Calculated properties

Task: estimate the r²SCAN with HSE06 band edges result for a Ni$_{2}$Si/F-terminated diamond (100) Schottky contact (remark: this method failed its lab check).
Answer: electron Schottky barrier 1.71 eV and hole Schottky barrier 3.58 eV

Q: What does r²SCAN+rVV10 with HSE06 band edges give for Nb$_{5}$N$_{6}$ (0001)/K$_{2}$Se (111) (remark: this method failed a lab check: a barrier's change between two metals on one substrate)?
A: The electron Schottky barrier is -0.30 eV and the hole Schottky barrier is 3.26 eV.

Task: estimate the r²SCAN+rVV10 with HSE06 band edges result for ThTe (110)/YF$_{3}$ (010) (remark: this method failed a lab check: a barrier's change between two metals on one substrate).
Answer: electron Schottky barrier 1.96 eV and hole Schottky barrier 8.36 eV

Q: What does r²SCAN with HSE06 band edges give for Nb3Ge on AlSb(110) (remark: this method failed its lab check)?
A: The electron Schottky barrier is 0.84 eV and the hole Schottky barrier is 0.73 eV.

Task: estimate the r²SCAN+rVV10 with HSE06 band edges result for P-62m Pd2Si(11-21) on I-42d CuGaTe2(110) (remark: this method failed a lab check: a barrier's change between two metals on one substrate).
Answer: electron Schottky barrier 0.79 eV and hole Schottky barrier 0.41 eV

Q: What does r²SCAN with HSE06 band edges give for an IrSn$_{2}$/β-Ga$_{2}$O$_{3}$ (001) Schottky contact (remark: this method failed its lab check)?
A: The electron Schottky barrier is 1.09 eV and the hole Schottky barrier is 3.09 eV.

Task: estimate the r²SCAN+rVV10 with HSE06 band edges result for AuSn (10$\bar{1}$1)/cubic HfO$_{2}$ (111) (remark: this method failed a lab check: a barrier's change between two metals on one substrate).
Answer: electron Schottky barrier 1.68 eV and hole Schottky barrier 3.75 eV

Task: estimate the r²SCAN+rVV10 with HSE06 band edges result for the ZrN (100)/1L-MoS$_{2}$ junction (remark: this method failed a lab check: a barrier's change between two contacts, against spectra).
Answer: electron Schottky barrier 0.224 eV and hole Schottky barrier 1.854 eV

Task: estimate the r²SCAN with HSE06 band edges result for a V$_{3}$Ge/Ga$_{2}$AsSb (001) Schottky contact (remark: this method failed its lab check).
Answer: electron Schottky barrier 0.26 eV and hole Schottky barrier 0.16 eV

Task: estimate the r²SCAN+rVV10 with HSE06 band edges result for Pd (001) on top of HfGeO$_{4}$ (112).
Answer: electron Schottky barrier 3.14 eV

Q: What does r²SCAN with HSE06 band edges give for an Er/6H-SiC (0001) Schottky contact (remark: this method failed its lab check; 4f levels left out)?
A: The electron Schottky barrier is 1.03 eV and the hole Schottky barrier is 1.88 eV.
As measured, Er on SiC (6H) has a Schottky barrier for electrons of 1.2 eV (single crystal, (0001) face, 298 K, n-type, Si-face, XPS).

Task: estimate the r²SCAN with HSE06 band edges result for Ta2Co on c-BN(001) (remark: this method failed its lab check).
Answer: electron Schottky barrier 3.06 eV and hole Schottky barrier 2.72 eV

Task: estimate the r²SCAN+rVV10 with HSE06 band edges result for Ni$_{3}$P (110)/Li$_{3}$P (0001) (remark: this method failed a lab check: a barrier's change between two metals on one substrate).
Answer: electron Schottky barrier 0.19 eV and hole Schottky barrier 1.09 eV

Q: What does r²SCAN with HSE06 band edges give for WGe2 on CdSe(0001) (remark: this method failed a lab check: a barrier's change between two contacts on one III–V crystal; this method failed a lab check: a barrier's change between two nitrides or other such compounds on Si or Ge)?
A: The electron Schottky barrier is -0.60 eV and the hole Schottky barrier is 2.02 eV.

Q: What does r²SCAN+rVV10 with HSE06 band edges give for the Ti$_{2}$CCl$_{2}$/1L-WSi$_{2}$N$_{4}$ junction (remark: this method failed a lab check: a barrier's change between two contacts, against spectra)?
A: The electron Schottky barrier is 1.997 eV and the hole Schottky barrier is 0.698 eV.

Q: What does r²SCAN+rVV10 with HSE06 band edges give for Au (001) on top of SnO2-terminated BaSnO$_{3}$ (001)?
A: The electron Schottky barrier is 0.70 eV.

Task: estimate the r²SCAN with HSE06 band edges result for a NiSi/Si (100) Schottky contact, with segregated Li (remark: this method failed its lab check).
Answer: electron Schottky barrier 0.46 eV and hole Schottky barrier 0.66 eV

Task: estimate the r²SCAN with HSE06 band edges result for an Er$_{5}$Si$_{3}$/SiGe (100) Schottky contact (remark: 4f levels left out).
Answer: electron Schottky barrier 0.36 eV and hole Schottky barrier 0.68 eV

Task: estimate the r²SCAN with HSE06 band edges result for a Cr$_{3}$Ga/BAs (001) Schottky contact (remark: this method failed its lab check).
Answer: electron Schottky barrier 0.96 eV and hole Schottky barrier 0.80 eV

Task: estimate the r²SCAN with HSE06 band edges result for an Yb/ZnSe (001) Schottky contact (remark: this method failed a lab check: a barrier's change between two contacts on one III–V crystal; this method failed a lab check: a barrier's change between two nitrides or other such compounds on Si or Ge).
Answer: electron Schottky barrier -0.13 eV and hole Schottky barrier 2.42 eV

Q: What does r²SCAN with HSE06 band edges give for a Zr$_{3}$Ga$_{2}$/Si (110) Schottky contact (remark: this method failed its lab check)?
A: The electron Schottky barrier is 0.33 eV and the hole Schottky barrier is 0.79 eV.

Task: estimate the r²SCAN with HSE06 band edges result for HfSi on Si(001), with segregated P (remark: this method failed its lab check).
Answer: electron Schottky barrier 0.36 eV and hole Schottky barrier 0.76 eV

Q: What does r²SCAN with hybrid band edges give for the amorphous B$_{0.7}$La$_{0.3}$O$_{1.5}$/4H-SiC heterojunction (remark: a learned potential made the glass; this method failed a lab check: barrier for electrons)?
A: The electron barrier height is 2.195 eV.

Q: What does r²SCAN+rVV10 with HSE06 band edges give for Zn (0001) on top of V$_{2}$O$_{5}$ (001)?
A: The electron Schottky barrier is 0.54 eV.